Q: What does r²SCAN give for the Co-Pd-Pt compound CoPd<sub>7</sub>Pt (space group Imm2)?
A: The magnetic moment is 0.54 μB per atom.

Task: estimate the PBEsol+SOC result for the (010) surface of PuNiC2 (space group Amm2) (9.0 Å film).
Answer: magnetic moment 1.21 μB per atom